First-principles data

crystal & symmetry & theory & result \\
\hline
Ba(IO3)2 & C2/c & DFT-r2SCAN & Ba 5p electron count per atom (filled states) 6.0; mean energy of the filled barium 5p states measured from the valence band edge -9.74 eV; I 5p electron count per atom (filled states) 2.3; mean energy of the filled iodine 5p states measured from the valence band edge -4.63 eV; O 2p electron count per atom (filled states) 5.0; mean energy of the filled oxygen 2p states measured from the valence band edge -1.85 eV \\
orthorhombic NpAuSrTe$_3$ & Cmcm & r²SCAN+rVV10 & Au 5d electron count per atom (filled states) 9.8; mean energy of the filled gold 5d states measured from the valence band edge -4.44 eV; Np 6d electron count per atom (filled states) 2.1; Np 5f electron count per atom (filled states) 4.3; mean energy of the filled neptunium 5f states measured from the valence band edge -0.68 eV; Te 5s electron count per atom (filled states) 1.8 \\
tetragonal La$_4$Ge$_2$Bi & I-42d & DFT-r2SCAN & La 5d electron count per atom (filled states) 2.0; DOS-weighted average of E − E$_F$ over occupied La 5d states -1.99 eV; La 4f electron count per atom (filled states) 0.1; DOS-weighted average of E − E$_F$ over occupied La 4f states -1.42 eV; Ge 4s electron count per atom (filled states) 1.4; DOS-weighted average of E − E$_F$ over occupied Ge 4s states -7.80 eV \\
orthorhombic AlPt$_5$Pd$_2$ & Pbam & DFT-r2SCAN & Pd 4d electron count per atom (filled states) 9.2; DOS-weighted average of E − E$_F$ over occupied Pd 4d states -3.06 eV; Pt 5d electron count per atom (filled states) 9.0; DOS-weighted average of E − E$_F$ over occupied Pt 5d states -3.27 eV; Al 3p electron count per atom (filled states) 2.1; DOS-weighted average of E − E$_F$ over occupied Al 3p states -4.65 eV \\
triclinic SnHg$_2$F$_6$ & P-1 & r²SCAN+rVV10 & F 2p electron count per atom (filled states) 5.7; mean energy of the filled fluorine 2p states measured from the valence band edge -3.52 eV \\
tetragonal Bi$_2$Eu$_2$KCs & P4mm & r²SCAN+rVV10 & Cs 5p electron count per atom (filled states) 5.9; mean energy of the filled cesium 5p states measured from the valence band edge -10.05 eV; K 3p electron count per atom (filled states) 6.0; mean energy of the filled potassium 3p states measured from the valence band edge -15.83 eV; Eu 5d electron count per atom (filled states) 1.3; Eu 4f electron count per atom (filled states) 6.9 \\
monoclinic Sn$_6$GeF$_{16}$ & C2/c & r²SCAN+rVV10 & Ge 4p electron count per atom (filled states) 0.7; mean energy of the filled germanium 4p states measured from the valence band edge -6.23 eV; F 2p electron count per atom (filled states) 5.6; mean energy of the filled fluorine 2p states measured from the valence band edge -4.16 eV \\
monoclinic RhMg$_{11}$Sr & C2/m & DFT-r2SCAN & Rh 4d electron count per atom (filled states) 9.0; DOS-weighted average of E − E$_F$ over occupied Rh 4d states -1.99 eV \\
orthorhombic In$_9$Cu$_4$Ca$_{11}$ & Cmmm & DFT-r2SCAN & Cu 3d electron count per atom (filled states) 9.8; DOS-weighted average of E − E$_F$ over occupied Cu 3d states -2.96 eV; In 5s electron count per atom (filled states) 1.5; DOS-weighted average of E − E$_F$ over occupied In 5s states -5.30 eV; In 5p electron count per atom (filled states) 2.9; DOS-weighted average of E − E$_F$ over occupied In 5p states -1.66 eV \\
Pd8Zn2Si & Immm & DFT-r2SCAN & Pd 4d electron count per atom (filled states) 9.4; DOS-weighted average of E − E$_F$ over occupied Pd 4d states -2.71 eV; Zn 3d electron count per atom (filled states) 10; DOS-weighted average of E − E$_F$ over occupied Zn 3d states -6.97 eV; Si 3p electron count per atom (filled states) 2.6; DOS-weighted average of E − E$_F$ over occupied Si 3p states -4.44 eV \\
tetragonal InCu$_3$Pd$_{12}$ & P4/mmm & DFT-r2SCAN & In 5p electron count per atom (filled states) 1.9; DOS-weighted average of E − E$_F$ over occupied In 5p states -3.76 eV \\
monoclinic BiAgRb$_2$F$_6$ & P2$_1$/c & DFT-r2SCAN & Bi 6p electron count per atom (filled states) 1.0; mean energy of the filled bismuth 6p states measured from the valence band edge -5.41 eV; F 2p electron count per atom (filled states) 5.7; mean energy of the filled fluorine 2p states measured from the valence band edge -4.01 eV \\